r2SCAN predicts that a Zn atom (bonded to 5 O; 3.76 Å from the defect) at an O vacancy (charge 0; the missing O was bonded to 2 In and 1 Zn; nearest metals In at 1.6 Å, In at 1.7 Å, Zn at 2.2 Å, Ga at 3.2 Å and Zn at 3.3 Å) in low-density a-InGaZnO₄ model with ρ = 5.24 g·cm⁻³ (remark: such values missed their lab check; a learned potential made the glass) has a ⁶⁷Zn quadrupole coupling C_Q (eQV_zz/h) of -29.6 MHz and a quadrupole asymmetry parameter η of 0.24.
HSE06 on r2SCAN geometries predicts that an In atom (bonded to 5 O; 2.83 Å from the defect) at interstitial H (charge -1; as H on metal; nearest metals Zn at 1.7 Å, In at 1.9 Å, In at 2.8 Å, Zn at 3.0 Å and Zn at 3.2 Å) in amorphous oxide with a metal composition of In:Ga:Zn = 3:1:2 (remark: such values missed their lab check, which had only other elements; a learned potential made the glass; usually not the lowest form at this charge; includes a lasting rearrangement of the glass; the sign means little, as η is near 1) has a ¹¹⁵In quadrupolar coupling constant C_Q of 132 MHz.